r2SCAN run on hexagonal AsAuSr in P-6m2, no. 187, copper at the gold position (CuAu) (site 2 of 2), 1 of 12 replaced finished: substitution energy = 0.43 eV
PBEsol run on fcc Fe in Fm-3m, Sb substituting for Fe, 1 in 27 (remark: doubtful) finished: substitution energy = 0.35 eV
HSE06 run on orthorhombic Al3BaCu2 in Cmcm, no. 63, nickel at the copper position (NiCu), 1 of 8 replaced finished: substitution energy = -0.55 eV
HSE06 run on orthorhombic AlIn2Sb3 in Cmc21, no. 36, germanium at the aluminum position (GeAl), 1 of 4 replaced (remark: doubtful: it includes the strain energy of another functional's geometry) finished: substitution energy = 0.41 eV
PBEsol run on monoclinic CuO8W2Y in P2/c, no. 13, lead at the copper position (PbCu), 1 of 4 replaced finished: substitution energy = 0.14 eV
MS-B86bl run on tetragonal Ni2PdSi3 in P4mm, no. 99, tin at the silicon position (SnSi) (site 1 of 6), 1 of 24 replaced (remark: doubtful: it includes the strain energy of another functional's geometry) finished: substitution energy = 1.14 eV
r2SCAN run on trigonal CdHgTe3Zn in P3m1, no. 156, indium at the zinc position (InZn) (site 2 of 2), 1 of 8 replaced (remark: doubtful) finished: substitution energy = 0.70 eV
LDA run on BeHgS2 in P-4m2, B substituting for Be, 1 in 8 (remark: doubtful: it includes the strain energy of another functional's geometry) finished: substitution energy = 3.10 eV
PBEsol run on rutile VO2 in P42/mnm, Mo substituting for V, 1 in 8 finished: substitution energy = 1.50 eV
PBEsol run on orthorhombic AlCo8TaTi2 in Pmm2, no. 25, zirconium at the titanium position (ZrTi) (next to 2 Al, 12 Co and 2 Ti), 1 of 4 replaced finished: substitution energy = -0.14 eV
PET-OMAD-S+D3(BJ) (machine-learned potential) run on monoclinic Bi3Sb3Se2Te7 in Cm, no. 8, phosphorus at the selenium position (PSe) (next to 1 Bi and 2 Sb), 1 of 6 replaced finished: substitution energy = 0.94 eV
r2SCAN+rVV10 run on monoclinic ordered GaSe0.25S0.75 in C2/m, no. 12, indium at the gallium position (InGa) (site 4 of 4), 1 of 24 replaced finished: substitution energy = 0.26 eV